Simulation summary

compound; symmetry; method; lattice constant a [Å]; lattice constant b [Å]; lattice constant c [Å]; density [g/cm³]; mean distance to the nearest neighbour [Å]; β of the conventional cell [°]
InAl2Cu3Se6; C2; HSE06+D3; 12.59; 5.619; 7.976; 5.175; 2.459; 108.6